DFT results

AgCuCdSnSe4 [I-4] / r²SCAN+rVV10 / calculated band gap: 0.0 eV
CrB-type ThRh / r2SCAN / resistivity rise at 300 K: 0.34 % per K / resistivity at 77 K: 2.9 μΩ cm / resistivity of 8nm wire along best of three axes at 300 K: 20 μΩ cm / current weighted mean free path at 300 K: 9.0 nm / Drude lifetime at 300 K: 12 fs / electronic thermal conductivity by Wiedemann Franz at 300 K: 53 W/(m K)
tetragonal Ag2CuPTe4 [I-4, #82], electrons / r²SCAN + spin-orbit coupling (remark: The undoped crystal's own electrons and holes change the coefficient by 10 μV/K or more up to 10¹⁹ per cm³ at 300 K, up to 10²⁰ at 600 K and up to 10²⁰ at 900 K, and the second set's often at heavier doping and lower temperature too. Those values, of which some even have their sign reversed, hang on the overlap, and on giving electrons and holes the same relaxation time. r2SCAN can close a real gap. HSE06 gives these bands a gap of 0.37 eV) / highest power factor over relaxation time (with a coefficient of at least 100 microvolt per K, 600 K): 12 ×10¹⁰ W/(m K² s) / highest power factor over relaxation time (with a coefficient of at least 100 microvolt per K, 900 K): 22 ×10¹⁰ W/(m K² s)
tetragonal Al2Te5 [I4/m, #87], 300 K / r²SCAN+rVV10 / lattice thermal conductivity: 3.2 W/(m K) / isotopically pure lattice thermal conductivity: 3.3 W/(m K) / lattice thermal conductivity in 100 nm grains: 1.9 W/(m K) / lattice thermal diffusivity: 2.6 mm²/s / isochoric heat capacity: 1.23 MJ/(m³ K) / heat capacity weighted anharmonic linewidth percent of frequency: 1.0
AuRhS2 [R-3m], holes / r²SCAN + spin-orbit coupling (remark: The undoped crystal's own electrons and holes change the coefficient by 10 μV/K or more up to 10¹⁸ per cm³ at 600 K and up to 10¹⁹ at 900 K, and the second set's often at heavier doping and lower temperature too. Those values, of which some even have their sign reversed, hang on the gap, and on giving electrons and holes the same relaxation time. r2SCAN usually makes a gap too narrow. HSE06 gives these bands a gap of 1.53 eV) / Seebeck coefficient at 300 K (doping 1e+18 per cm³): 690 μV/K / Seebeck coefficient at 300 K (doping 1e+19 per cm³): 491 μV/K / Seebeck coefficient at 300 K (doping 1e+20 per cm³): 292 μV/K / Seebeck coefficient at 300 K (doping 1e+21 per cm³): 94 μV/K
ZnS2O7 [P-1] / r2SCAN / vibrational free energy (50 K): 96 meV/atom / vibrational free energy (100 K): 94 meV/atom / vibrational free energy (200 K): 85 meV/atom / vibrational free energy (298 K): 70 meV/atom / vibrational free energy (600 K): -7 meV/atom / vibrational free energy (1000 K): -160 meV/atom
FeAsP [P21/c], electrons / r²SCAN + spin-orbit coupling (remark: The undoped crystal's own electrons and holes change the coefficient by 10 μV/K or more up to 10¹⁹ per cm³ at 600 K and up to 10²⁰ at 900 K, and the second set's often at heavier doping and lower temperature too. Those values hang on the gap, and on giving electrons and holes the same relaxation time. r2SCAN usually makes a gap too narrow) / Seebeck coefficient at 900 K (doping 1e+18 per cm³): -168 μV/K / Seebeck coefficient at 900 K (doping 1e+19 per cm³): -209 μV/K / Seebeck coefficient at 900 K (doping 1e+20 per cm³): -320 μV/K / Seebeck coefficient at 900 K (doping 1e+21 per cm³): -176 μV/K
hexagonal NaSnP [P63mc, #186] / HSE06 + spin-orbit coupling / undoped conductivity over relaxation time (600 K): 0.00070 ×10¹⁸ per Ω m s / undoped conductivity over relaxation time (900 K): 0.034 ×10¹⁸ per Ω m s
SrCaZnSbAs [Cmc21], at 600 K / r²SCAN+rVV10 / frequency below which heat is carried in 100 nm grains (50%): 46 cm-1 / frequency below which heat is carried in 100 nm grains (90%): 146 cm-1
TiPt5Ga [P4/mmm] / r2SCAN / resistivity at 300 K (a): 11 μΩ cm / resistivity at 300 K (c): 22 μΩ cm
ABW-type RbAlSiO4 / r2SCAN / electronic permittivity: 2.39 / ionic permittivity: 4.76 / refractive index: 1.54 / birefringence: 0.005 / reflectance below the gap: 0.046 / electronic polarisability: 8.10 Å³ per formula unit; vs experiment: refractive index = 1.526 (at 589 nm, along c)
triclinic CdAlCl4 [P-1, #2] / r²SCAN+rVV10 / vibrational free energy (50 K): 34 meV/atom / vibrational free energy (100 K): 28 meV/atom / vibrational free energy (200 K): 4 meV/atom / vibrational free energy (298 K): -30 meV/atom / vibrational free energy (600 K): -175 meV/atom / vibrational free energy (1000 K): -426 meV/atom
orthorhombic Nb5B6 [Cmmm, #65] / r2SCAN / resistivity rise at 300 K: 0.46 % per K / resistivity at 77 K: 0.81 μΩ cm / resistivity of 8nm wire along best of three axes at 300 K: 24 μΩ cm / current weighted mean free path at 300 K: 11 nm / Drude lifetime at 300 K: 15 fs / electronic thermal conductivity by Wiedemann Franz at 300 K: 59 W/(m K)
orthorhombic Rb2PbO3 [Cmc21, #36] / r2SCAN / strongest infrared line: 367 cm-1 / strongest infrared line's intensity: 766 km/mol / total infrared intensity: 2451 km/mol / highest polar longitudinal frequency: 615 cm-1
Ba2NCl [R-3m], holes / HSE06 + spin-orbit coupling / Seebeck coefficient at 300 K (doping 1e+18 per cm³): 700 μV/K / Seebeck coefficient at 300 K (doping 1e+19 per cm³): 502 μV/K / Seebeck coefficient at 300 K (doping 1e+20 per cm³): 306 μV/K / Seebeck coefficient at 300 K (doping 1e+21 per cm³): 130 μV/K
triclinic SrBiO(AsO4) [P-1, #2] / r2SCAN / calculated band gap: 3.9 eV